PET-OMat-S (machine-learned potential) gives Pd2Co5Mn3 (space group P3m1) (remark: without LO-TO splitting) an ω_max(Γ) of 277 cm-1.
EAM (force field) gives CuPtCo3 (space group R3m) (remark: without LO-TO splitting) an ω_max(Γ) of 288 cm-1.
PET-OMat-S (machine-learned potential) predicts that In5Pd2Zr (space group I4/mmm) (remark: without LO-TO splitting) has an ω_max(Γ) of 163 cm-1.
PBEsol predicts that TaTl2CsSe4 (space group I-42m) (remark: without LO-TO splitting) has an ω_max(Γ) of 274 cm-1.